With PET-OMat-S (machine-learned potential), we obtain for the (100) surface of Ti2NbC2N in I4mm (9.2 Å film) a γ$_{surf}$ of 2.89 J/m².